DFT results

Si2H2Cl4 in P21/c | r2SCAN+rVV10 (remark: doubtful) | average electron effective mass: 1.83 m₀
Ag3NbS3Te in R3m | DFT (PBEsol) | heat of formation: -0.42 eV/atom
C6H8O5 in #13, at a pressure of 1 GPa | RS-DDH | calculated E_g^dir: 5.739 eV
UIn in P4/mmm | optB88-vdW (remark: doubtful) | total magnetic moment per atom: 0.83 μB per atom
Ni5Au2Sb in I4/mmm, on the lattice of Ni5Mn2Sb | MACE-MPA-0 (machine-learned potential) | elastic tensor component C44: 112.0 GPa | isotropic Poisson ratio (VRH): 0.373 | longitudinal wave speed c_L in a polycrystal: 5.313 km s⁻¹ | polycrystalline transverse sound velocity: 2.388 km s⁻¹ | Debye temperature from elastic wave velocities: 345.8 K
BiY2C2 in #139 | revTPSS (remark: doubtful: it includes the strain energy of another functional's geometry) | heat of formation: 0.16 eV/atom
Co2Ta2Hf3 in #12 | SevenNet-0 (machine-learned potential) | Hill shear modulus: 18.45 GPa | Hill-averaged Young's modulus: 53.05 GPa | isotropic Poisson ratio (VRH): 0.438 | longitudinal wave speed c_L in a polycrystal: 3.493 km s⁻¹ | polycrystalline transverse sound velocity: 1.161 km s⁻¹ | Debye temperature from elastic wave velocities: 151.2 K
Ga8As7Sb in I-42m | r2SCAN meta-GGA | volume per atom: 23.5 Å³/atom